DFT results

Rb2ThF6 (space group P-62m), native Rb interstitial (Rb_{i})
functional: r2SCAN with HSE06 band edges
remark: further charges may be stable
(+/0) defect level above the top of the valence band: 7.13 eV
donor ionization energy (+/0): 1.60 eV

ZnSb2F12 (space group P-1)
functional: r2SCAN+rVV10
E_exf per unit area: 18.2 meV/Å²
energy of exfoliation: 29 meV atom⁻¹
monolayer ionization energy: 11.20 eV

(001) C5H9Cl5MoNO2 surface (space group P21), outermost layer Cl (out of HCl), subsurface H (out of HCl) and C
functional: r2SCAN+rVV10
outward relaxation of surface Cl atoms relative to the slab center: -0.02 Å

laurite (RuS2), (100) surface, outermost layer S, subsurface Ru, from the bulk band edges
functional: r2SCAN
ionization potential: 5.4 eV

(010) Ba5LaS6 surface (space group C2/m), outermost layer 2 Ba, subsurface 2 S
functional: r2SCAN+rVV10
specific surface energy: 0.8 J/m²

chalcopyrite GaAlAs2 (space group I-42d), Ga vacancy (V_{Ga})
functional: HSE06
(3+/+) defect level above the top of the valence band: 0.45 eV
(3+/+) defect level below the bottom of the conduction band: 1.63 eV
(+/-) defect level above the top of the valence band: 0.64 eV
(+/-) defect level below the bottom of the conduction band: 1.44 eV
(-/2-) defect level above the top of the valence band: 0.81 eV
(-/2-) defect level below the bottom of the conduction band: 1.27 eV

PtTe2 (space group P63mc)
functional: r2SCAN+rVV10
electron affinity of an isolated layer: 4.12 eV
vertical distance between the top and bottom atoms of a layer: 2.81 Å
relaxation strain of the exfoliated layer: -0.9 %
interlayer distance in the bulk crystal: 5.72 Å
min. interlayer contact length: 3.74 Å

RbNa2NiO2 (space group I4/mmm), (100) surface, ending in RbNa2NiO2 over RbNa2NiO2, from the bulk band edges
functional: HSE06
electron affinity (EA): 0.4 eV